{"formula": "polar orthorhombic (Pca21) HfO2 with Al on 3.12% of the cation sites and F on 1.56% of the anion sites", "case": "fully relaxed, single Hf31AlO63F SQS", "xc": "HSE06", "remark": "not checked against measurements", "ε_∞ (mean)": 4.35}
{"formula": "Al2O3", "case": "primary knock-on oxygen atom, corundum-type, 190-atom simulation cell at 0 K, primary knock-on atom bonded to 4 Al, launched ~3° off [10-10] and 39° off the vector to a bonded neighbour, aimed to miss the O atom 2.9 Å ahead by 0.2 Å", "xc": "r2SCAN molecular dynamics", "remark": "not checked against measurements", "stored energy of the relaxed damage for a recoil energy of 56.3 eV [eV]": 11.47, "stored energy of the relaxed damage for a recoil energy of 61.6 eV [eV]": 11.47}
{"formula": "BaTiO3-based perovskite alloy with 1 Al on the Ti sublattice and 1 F on the O sublattice per 8 formula units", "case": "most stable configuration found, fully relaxed cell, monoclinic Cm, pseudocubic a ≤ b ≤ c, monodomain, constant strain, T = 0 K", "xc": "LDA", "remark": "the same calculation in r2SCAN+rVV10 missed its lab check; a very soft mode makes the permittivity uncertain along one axis; functionals disagree over twofold along one direction; the cell is polar, so this may be a frozen ferroelectric's response", "smallest principal value of the zero-frequency dielectric tensor": 37.5, "intermediate principal static dielectric constant": 710, "largest eigenvalue of the static dielectric tensor": 1420}
{"formula": "amorphous oxide with a metal composition of In:Ga:Zn = 10:1:1", "case": "O atom (bonded to 4 In at 2.16 to 2.22 Å), defect-free, melt-quenched sample 4", "xc": "r²SCAN", "remark": "such values missed their lab check; a learned potential made the glass", "¹⁷O QCC (C_Q) [MHz]": 2.38, "electric field gradient asymmetry parameter": 0.60}